anatase hafnium dioxide (I4<sub>1</sub>/amd, no. 141) by HSE06@PBE -> computed band gap 6.29 eV; vs experimental value: HfO2 (phase not stated): band gap 6.0 eV
InGa<sub>3</sub>Al<sub>2</sub>P<sub>6</sub> (C2, no. 5) by HSE06@PBE -> computed band gap 2.27 eV
CdHgSTe (R3m, no. 160), (11-20) slab, 8.7 Å thin film by HSE06 -> computed band gap 1.70 eV
Bi<sub>4</sub>Sb<sub>2</sub>Se<sub>9</sub>, isolated sheet by HSE06 -> computed band gap 1.19 eV
LuF<sub>3</sub> (lutetium(III) fluoride) (P-3m1, no. 164), (11-20) slab, 5.8 Å thin film by HSE06@PBE -> computed band gap 9.16 eV
zinc blende cadmium monoxide, (110) slab, 9.0 Å thin film by PBE+SOC -> computed band gap 0.60 eV; vs experimental value: bulk CdO (rock-salt, Fm-3m): band gap 0.8 eV (298 K, indirect)
InGaBi<sub>2</sub> (R-3m, no. 166), (11-20) slab, 6.4 Å thin film by r2SCAN -> computed band gap 0.00 eV
Ni<sub>2</sub>GaAl<sub>2</sub> (P3m1, no. 156), (11-20) slab, 4.0 Å thin film by LDA -> computed band gap 0.00 eV
WS<sub>2</sub> (tungsten(IV) sulfide), isolated sheet by HSE06@PBE -> computed band gap 2.56 eV
In5P2Sb3 (Imm2) by LDA -> computed band gap 0.00 eV
Ba<sub>4</sub>ICl<sub>7</sub> (Pm, no. 6) by LDA -> computed band gap 3.89 eV
Ba<sub>2</sub>SrHf<sub>3</sub>O<sub>9</sub> (Cmmm, no. 65) by HSEsol -> computed band gap 5.08 eV